Computed values

crystal	symmetry	system	theory	remark	result
β-Si3N4	-	nitrogen-site phosphorus, N(6h) site, q = 0, P relaxed off-center	PBEsol	its small supercell probably lowers the symmetry	distance from P to Si (the 2 nearest Si among the neighbors of P and of its starting site) 2.11 Å; stretching force constant between P and Si (the 2 nearest Si among the neighbors of P and of its starting site) 16.0 eV/Å²; distance from P to Si (the 3rd nearest Si among the neighbors of P and of its starting site) 2.12 Å; stretching force constant between P and Si (the 3rd nearest Si among the neighbors of P and of its starting site) 15.5 eV/Å²
4H-SiC	P63mc	P on C's site, 4H polytype, quasi-cubic (k) C site, charge +1	PBEsol	-	distance from P to Si (the 3 nearest Si) 2.14 Å; stretching force constant between P and Si (the 3 nearest Si) 14.7 eV/Å²; distance from P to Si (the 4th nearest Si) 2.15 Å; stretching force constant between P and Si (the 4th nearest Si) 13.5 eV/Å²